Calculated properties

Task: estimate the GGA-PBEsol result for tetragonal PdCu2O4 (palladium copper oxide) (I41/a).
Answer: cell volume per atom 10.3 Å³/atom

Q: What does GGA-PBEsol give for rutile SnO2 (P42/mnm) (-0.75% uniaxial strain along [100]) (remark: doubtful)?
A: The lowest q = 0 optical phonon frequency ν_opt (minus sign if imaginary) is 102.9 1/cm.

Task: estimate the HSE result for orthorhombic Ge1 Li8 O8 Si1 (Amm2) (+1% [010] uniaxial strain, lateral dimensions fixed).
Answer: theoretical energy band gap 6.24 eV

Q: What does r²SCAN give for a 2D sheet of indium tribromide (InBr3)?
A: The cell length a is 6.812 Å, the mean NN distance is 2.699 Å and the out-of-plane distance between the outermost atoms is 3.109 Å.

Q: What does WC give for a 2D sheet of WMoO6 (tungsten molybdenum oxide) (uniaxial strain ε_yy = +2%, y in-plane and ⊥ shortest lattice vector)?
A: The hole eff. mass (directional harmonic avg.) is 1.284 mₑ.

Q: What does GGA-PBE give for monoclinic Al4 As3 P1 (Cm) (remark: without LO-TO splitting)?
A: The highest phonon wavenumber at q = 0 (without LO–TO splitting) is 401 1/cm.

Q: What does GGA-PBE give for orthorhombic La-Fe-In compound LaFeIn4 (Pmma)?
A: The magnetic moment per atom is 0.00 μB per atom.

Q: What does GGA-PBE give for tetragonal Fe-Au-Ga compound FeAuGa2 (P4/mmm) (remark: doubtful: it includes the strain energy of another functional's geometry)?
A: The formation enthalpy is -0.03 eV/atom.

Q: What does GGA-PBE give for trigonal InGa3N4 (indium gallium nitride) (P3m1) (+0.5% (0001) biaxial strain)?
A: The strain perpendicular to the (0001) plane is -0.252 %.

Q: What does EAM (force field) give for Fe6CoPt (P4/mmm) (-0.8% biaxial strain in the (100) plane)?
A: The cell volume per atom is 11.4 Å³/atom.

Q: What does DFT-LDA give for hexagonal aluminium arsenide (AlAs) (P63/mmc)?
A: The average DOS within approximately ±0.2 eV of the Fermi level is 0.069 states/eV per atom.

Task: estimate the GFN1-xTB (tight binding) result for monoclinic Ni1 S2 Se2 Ti2 (Cm) (ε_[100] = -3%, uniaxial) (remark: doubtful: it relaxed to a cell whose proportions differ from the given one's by over 8%).
Answer: average DOS within approximately ±0.2 eV of the Fermi level 1.730 states/eV per atom, strain energy per atom 2.355 meV atom⁻¹ and uniaxial stress σ (positive in tension) -1.807 GPa

Q: What does GGA-PBEsol give for rhombohedral Hf4 S4 Se1 Te3 (R3m)?
A: The cell volume per atom is 25.8 Å³/atom.

Task: estimate the GGA-PBE result for GaAlN2 (P3m1) (-3% biaxial strain in the (0001) plane).
Answer: strain perpendicular to the (0001) plane 1.407 %

Q: What does PBE+U give for monoclinic MgCr4O7 (magnesium chromium oxide) (C2/c)?
A: The magnetic moment per atom is 1.00 μB per atom.

Q: What does DFT-LDA give for monoclinic As2 O7 W1 (P21/c) (+1.6% (010) biaxial strain) (remark: doubtful)?
A: The hole eff. mass (directional harmonic avg.) is 2.158 mₑ.